Calculated properties

compound & space group & system & method & remark & result \\
\hline
ScNb2Si2 & P4/mbm & - & PET-MAD-S 1.6 (machine-learned potential) & - & shear modulus (Hill average) 106.9 GPa; Young's modulus (Hill average) 257.3 GPa; elastic constant C11 283.8 GPa; elastic constant C12 67.69 GPa; elastic constant C13 87.12 GPa; elastic constant C33 248.0 GPa \\
ScS & P6$_3$/mmc, hexagonal & - & HSE & - & density of states within about 0.4 eV of the Fermi level 0.424 states/eV per atom \\
MgP$_2$O$_6$ & C2/m, monoclinic & - & SevenNet-l3i5 (machine-learned potential) & without LO-TO splitting & highest zone-center phonon 1228 cm⁻¹ \\
Mo$_4$WRu$_3$ & I4/mmm, tetragonal & - & HSEsol & - & density of states within about 0.2 eV of the Fermi level 0.974 states/eV per atom \\
B$_2$NP & P3m1, trigonal & +3% biaxial strain parallel to (11$\bar{2}$0), zero out-of-plane strain & GFN1-xTB (tight binding) & - & calculated smallest direct gap 0.496 eV \\
fergusonite LuTaO$_4$ & C2/c, monoclinic & - & DD-RSH-CAM & - & calculated band gap 7.08 eV \\
CsCaAs & P4/nmm, tetragonal & - & N12-SX & - & calculated band gap 2.14 eV \\
rhombohedral NiF$_3$ & R$\bar{3}$c, rhombohedral & - & BLYP & - & largest spin moment on one atom 0.814 μB \\
ordered GeS$_{0.25}$Se$_{0.5}$Te$_{0.25}$ & Cmmm, orthorhombic & - & r²SCAN & - & calculated band gap 0.00 eV \\
SrRuTeO$_6$ & P312, trigonal & under uniaxial strain of -0.8% in the [0001] direction & mBJ & - & magnetic moment 0.22 μB per atom \\
PbSi4C & Imm2 & -2.4% uniaxial strain along [010] & PET-OMat-S (machine-learned potential) & - & volume 19.4 Å³ per atom \\
ordered Cd$_{0.75}$Zn$_{0.25}$Se$_{0.25}$Te$_{0.75}$ & R3m, rhombohedral & - & r2SCAN+D3(BJ) & - & volume 31.3 Å³ per atom \\
Mg$_3$Nb$_2$O$_8$ & C2/m, monoclinic & under uniaxial strain of -4.5% in the [001] direction & HSE & without LO-TO splitting & highest zone-center phonon 881 cm⁻¹ \\
BaScCu2Ge2 & P-3m1 & - & HSE12+SOC & - & density of states within about 0.2 eV of the Fermi level 0.283 states/eV per atom \\
Ga3In2P4Sb & Imm2 & - & HSE & - & calculated band gap 0.77 eV \\
La3CuGe3 & Imm2 & -3% biaxial strain in the (001) plane & GGA-PBEsol & - & lowest optical phonon at the zone centre (negative if imaginary) 56.25 cm⁻¹ \\